DFT results

SiH3(NMe2) adsorbed on hydroxylated tetragonal SrTiO3(001), SrO-ended, with 3.3 OH that bridge two Sr and 3.3 lattice OH per nm², coverage 0.83 per nm², intact | r2SCAN+rVV10 (remark: the real surface's reconstruction is left out; the surface is metastable, as it has a lower form; a bond of the surface opens) | shortest C(adsorbate)-Sr(surface) bond length 2.99 angstrom | shortest N(adsorbate)-Sr(surface) bond length 2.62 angstrom | shortest H(adsorbate)-Sr(surface) bond length 2.40 angstrom | shortest Si(adsorbate)-O(surface) bond length 1.82 angstrom | largest Δr(Si–N) upon adsorption 0.198 angstrom | largest Δr(Si–H) upon adsorption 0.122 angstrom